ordered InAl₀.₅Ga₀.₅O₃ (R3, no. 146) was studied in r2SCAN meta-GGA, where its effective mass of electrons equals 0.25 mₑ.
Within WC, InGa₂Al₃As₃P₃ (P1, no. 1) is found to have an effective mass of electrons of 0.10 mₑ.
Within GLLB-SC, ordered GeS₀.₂Te₀.₈ (Cm, no. 8) is found to have an effective mass of electrons of 0.24 mₑ.
ordered Hf₀.₇₅Zr₀.₂₅O₂ (Immm, no. 71) was studied in DFT (PBE), where its effective mass of electrons equals 0.87 mₑ.